First-principles data

Q: What does PBEsol + Boltzmann transport with a constant relaxation time give for RhHg2 (P4/mmm, no. 123) (DFT-r2SCAN optimised crystal structure) (remark: the same calculation in r2SCAN missed its lab check on Hall coefficients for a constant mean free path; a component's sign depends on the scattering that is assumed)?
A: The weak-field ordinary Hall coefficient at 295 K with the magnetic field along the a axis is -1.66 ×10⁻¹⁰ m³/C, the 295 K low-field ordinary Hall coefficient (B along c, electrons negative, holes positive) is -0.435 ×10⁻¹⁰ m³/C and the directional mean of the ordinary Hall coefficient for ωcτ ≪ 1 at 295 K (RH < 0 for electrons) is -1.25 ×10⁻¹⁰ m³/C.

Task: estimate the r2SCAN with spin–orbit coupling + Boltzmann transport with a constant mean free path result for LaAu2 (P6/mmm, no. 191) (DFT-r2SCAN optimised crystal structure) (remark: the same calculation in r2SCAN missed its lab check; the lattice has imaginary phonons at 295 K in one or more functionals).
Answer: weak-field ordinary Hall coefficient at 295 K with the magnetic field along the a axis 1.64 ×10⁻¹⁰ m³/C, 295 K low-field ordinary Hall coefficient (B along c, electrons negative, holes positive) 0.791 ×10⁻¹⁰ m³/C and directional mean of the ordinary Hall coefficient for ωcτ ≪ 1 at 295 K (RH < 0 for electrons) 1.35 ×10⁻¹⁰ m³/C

Task: estimate the PBEsol + Boltzmann transport with a constant relaxation time result for WCoB (Pnma, no. 62) (after r2SCAN structural relaxation, unit cell with b < a < c) (remark: the same calculation in r2SCAN missed its lab check on Hall coefficients for a constant mean free path).
Answer: weak-field ordinary Hall coefficient at 295 K with the magnetic field along the a axis 5.88 ×10⁻¹⁰ m³/C, ordinary low-field Hall coefficient RH for B ∥ b at 295 K (negative for electrons) 6.97 ×10⁻¹⁰ m³/C, 295 K low-field ordinary Hall coefficient (B along c, electrons negative, holes positive) -16.5 ×10⁻¹⁰ m³/C and directional mean of the ordinary Hall coefficient for ωcτ ≪ 1 at 295 K (RH < 0 for electrons) -1.22 ×10⁻¹⁰ m³/C

Q: What does r2SCAN + Boltzmann transport with a constant mean free path give for antiperovskite La3InN (DFT-r2SCAN optimised crystal structure) (remark: this method missed its lab check; without dispersion, so weakly bound layers or chains may lie too far apart)?
A: The ordinary RH at 295 K (low-field limit, negative if electron-like) is -2.69 ×10⁻¹⁰ m³/C.

Task: estimate the LAK + Boltzmann transport with a constant relaxation time result for YNi2B2C (I4/mmm) (r2SCAN structure) (remark: the same calculation in r2SCAN missed its lab check on Hall coefficients for a constant mean free path).
Answer: weak-field ordinary Hall coefficient at 295 K with the magnetic field along the a axis -1.54 ×10⁻¹⁰ m³/C, 295 K low-field ordinary Hall coefficient (B along c, electrons negative, holes positive) -1.51 ×10⁻¹⁰ m³/C and directional mean of the ordinary Hall coefficient for ωcτ ≪ 1 at 295 K (RH < 0 for electrons) -1.53 ×10⁻¹⁰ m³/C

Task: estimate the r2SCAN + Boltzmann transport with a constant mean free path result for Ca2In (Pnma, no. 62) (after r2SCAN structural relaxation, unit cell with b < a < c) (remark: this method missed its lab check; the bands' parts of the mean Hall coefficient nearly cancel, so unequal scattering could change even its sign).
Answer: weak-field ordinary Hall coefficient at 295 K with the magnetic field along the a axis -5.46 ×10⁻¹⁰ m³/C, ordinary low-field Hall coefficient RH for B ∥ b at 295 K (negative for electrons) -7.48 ×10⁻¹⁰ m³/C, 295 K low-field ordinary Hall coefficient (B along c, electrons negative, holes positive) -2.17 ×10⁻¹⁰ m³/C and directional mean of the ordinary Hall coefficient for ωcτ ≪ 1 at 295 K (RH < 0 for electrons) -5.04 ×10⁻¹⁰ m³/C

Task: estimate the LAK + Boltzmann transport with a constant mean free path result for Pt3O4 (Pm-3n) (r2SCAN structure) (remark: the same calculation in r2SCAN missed its lab check).
Answer: ordinary RH at 295 K (low-field limit, negative if electron-like) 1.09 ×10⁻¹⁰ m³/C

Task: estimate the r2SCAN + Boltzmann transport with a constant mean free path result for La3Pt2 (R-3, no. 148) (DFT-r2SCAN optimised crystal structure) (remark: this method missed its lab check; the mean Hall coefficient's sign depends on the scattering that is assumed; the bands' parts of the mean Hall coefficient nearly cancel, so unequal scattering could change even its sign).
Answer: weak-field ordinary Hall coefficient at 295 K with the magnetic field along the a axis -1.95 ×10⁻¹⁰ m³/C, 295 K low-field ordinary Hall coefficient (B along c, electrons negative, holes positive) 2.42 ×10⁻¹⁰ m³/C and directional mean of the ordinary Hall coefficient for ωcτ ≪ 1 at 295 K (RH < 0 for electrons) -0.497 ×10⁻¹⁰ m³/C

Q: What does HSE06 + Boltzmann transport with a constant relaxation time give for Li2AuIn (F-43m) (r2SCAN structure) (remark: the same calculation in r2SCAN missed its lab check on Hall coefficients for a constant mean free path)?
A: The ordinary RH at 295 K (low-field limit, negative if electron-like) is 1.18 ×10⁻¹⁰ m³/C.

Q: What does r2SCAN with spin–orbit coupling + Boltzmann transport with a constant relaxation time give for Lu3Cu4Si4 (Immm, no. 71) (r2SCAN-relaxed structure, a < b < c) (remark: the same calculation in r2SCAN missed its lab check on Hall coefficients for a constant mean free path; a component's sign depends on the scattering that is assumed; so anisotropic that a polycrystal's value can lie far from the mean)?
A: The weak-field ordinary Hall coefficient at 295 K with the magnetic field along the a axis is 5.32 ×10⁻¹⁰ m³/C, the ordinary low-field Hall coefficient RH for B ∥ b at 295 K (negative for electrons) is -1.25 ×10⁻¹⁰ m³/C, the 295 K low-field ordinary Hall coefficient (B along c, electrons negative, holes positive) is 9.89 ×10⁻¹⁰ m³/C and the directional mean of the ordinary Hall coefficient for ωcτ ≪ 1 at 295 K (RH < 0 for electrons) is 4.65 ×10⁻¹⁰ m³/C.

Q: What does r2SCAN + Boltzmann transport with electron-phonon scattering give for Ir3Si (I4/mcm) (remark: this method missed its lab check on Hall coefficients for a constant mean free path; may not be converged)?
A: The weak-field ordinary Hall coefficient at 295 K with the magnetic field along the a axis is 0.134 ×10⁻¹⁰ m³/C, the 295 K low-field ordinary Hall coefficient (B along c, electrons negative, holes positive) is -0.662 ×10⁻¹⁰ m³/C, the directional mean of the ordinary Hall coefficient for ωcτ ≪ 1 at 295 K (RH < 0 for electrons) is -0.131 ×10⁻¹⁰ m³/C and the lattice-scattering-limited Hall mobility at 295 K based on averages over directions is 0.17 cm²/Vs.

Task: estimate the r2SCAN with spin–orbit coupling + Boltzmann transport with a constant mean free path result for Ca2Zn3Sn6 (Cmcm, no. 63) (r2SCAN-optimized geometry with lattice parameters c < a < b) (remark: the same calculation in r2SCAN missed its lab check; the mean Hall coefficient's sign depends on the scattering that is assumed).
Answer: weak-field ordinary Hall coefficient at 295 K with the magnetic field along the a axis 1.71 ×10⁻¹⁰ m³/C, ordinary low-field Hall coefficient RH for B ∥ b at 295 K (negative for electrons) -12.4 ×10⁻¹⁰ m³/C, 295 K low-field ordinary Hall coefficient (B along c, electrons negative, holes positive) -11.2 ×10⁻¹⁰ m³/C and directional mean of the ordinary Hall coefficient for ωcτ ≪ 1 at 295 K (RH < 0 for electrons) -7.29 ×10⁻¹⁰ m³/C

Task: estimate the r2SCAN with spin–orbit coupling + Boltzmann transport with a constant mean free path result for TiNiAs (Pnma, no. 62) (after r2SCAN structural relaxation, unit cell with b < a < c) (remark: the same calculation in r2SCAN missed its lab check; a component's sign depends on the scattering that is assumed).
Answer: weak-field ordinary Hall coefficient at 295 K with the magnetic field along the a axis 2.69 ×10⁻¹⁰ m³/C, ordinary low-field Hall coefficient RH for B ∥ b at 295 K (negative for electrons) 0.929 ×10⁻¹⁰ m³/C, 295 K low-field ordinary Hall coefficient (B along c, electrons negative, holes positive) 0.017 ×10⁻¹⁰ m³/C and directional mean of the ordinary Hall coefficient for ωcτ ≪ 1 at 295 K (RH < 0 for electrons) 1.21 ×10⁻¹⁰ m³/C

Q: What does HSE06 + Boltzmann transport with a constant relaxation time give for ScNiGa2 (Cmcm, no. 63) (r2SCAN cell and atomic positions, with b > c > a) (remark: the same calculation in r2SCAN missed its lab check on Hall coefficients for a constant mean free path)?
A: The weak-field ordinary Hall coefficient at 295 K with the magnetic field along the a axis is 0.090 ×10⁻¹⁰ m³/C, the ordinary low-field Hall coefficient RH for B ∥ b at 295 K (negative for electrons) is 5.33 ×10⁻¹⁰ m³/C, the 295 K low-field ordinary Hall coefficient (B along c, electrons negative, holes positive) is 3.36 ×10⁻¹⁰ m³/C and the directional mean of the ordinary Hall coefficient for ωcτ ≪ 1 at 295 K (RH < 0 for electrons) is 2.93 ×10⁻¹⁰ m³/C.

Task: estimate the r2SCAN with spin–orbit coupling + Boltzmann transport with a constant mean free path result for Chevrel phase InMo6S8 (DFT-r2SCAN optimised crystal structure) (remark: the same calculation in r2SCAN missed its lab check; the mean Hall coefficient's sign depends on the scattering that is assumed).
Answer: weak-field ordinary Hall coefficient at 295 K with the magnetic field along the a axis 1.45 ×10⁻¹⁰ m³/C, 295 K low-field ordinary Hall coefficient (B along c, electrons negative, holes positive) 10.8 ×10⁻¹⁰ m³/C and directional mean of the ordinary Hall coefficient for ωcτ ≪ 1 at 295 K (RH < 0 for electrons) 4.57 ×10⁻¹⁰ m³/C

Q: What does r2SCAN + Boltzmann transport with a constant relaxation time give for V5Si3 (I4/mcm) (r2SCAN structure) (remark: this method missed its lab check on Hall coefficients for a constant mean free path; the mean Hall coefficient's sign depends on the scattering that is assumed)?
A: The weak-field ordinary Hall coefficient at 295 K with the magnetic field along the a axis is 0.616 ×10⁻¹⁰ m³/C, the 295 K low-field ordinary Hall coefficient (B along c, electrons negative, holes positive) is -2.53 ×10⁻¹⁰ m³/C and the directional mean of the ordinary Hall coefficient for ωcτ ≪ 1 at 295 K (RH < 0 for electrons) is -0.432 ×10⁻¹⁰ m³/C.